DFT results

r²SCAN predicts that SrMg2H6 [P4/mmm] has a ρ_calc of 2.07 g/cm^3, an energy above the convex hull of competing phases of 2 meV atom⁻¹ and a cohesive energy per atom of 2.55 eV per atom. r2SCAN+rVV10 predicts that Pd3Sn2S2 (01-15) [R-3m] has an electron work function of 4.78 eV. DD-RSH-CAM with spin-orbit coupling predicts that InAl(BO3)2 [R-3] has a theoretical electronic band gap of 7.88 eV. r²SCAN predicts that Ga3Ge2 [C2] has a net spin moment of 0.00 μ_B/atom. r²SCAN predicts that CoPd5Ge2Si [Amm2] has a shear modulus of 48 GPa and a Young's modulus of 131 GPa. r2SCAN+rVV10 predicts that Ag4PtSe3 [P-1] has a ρ_calc of 9.05 g/cm^3, an energy above the convex hull of competing phases of 66 meV atom⁻¹, a cohesive energy per atom of 3.51 eV per atom and a N(EF) of 0.06 per eV per atom. r²SCAN gives AcNiSb [F-43m] a net spin moment of 0.00 μ_B/atom. r²SCAN predicts that Mg7Sc5Ti6S24 [P-3m1] (remark: the magnetic order is undecided) has a max. atomic moment of 0.67 μ_B, a Js of 0.00 T, an absolute spin polarisation at the Fermi level of 0.00 % and an energy gain of the FM state over the most stable alternative spin configuration of -0.7 meV per magnetic atom.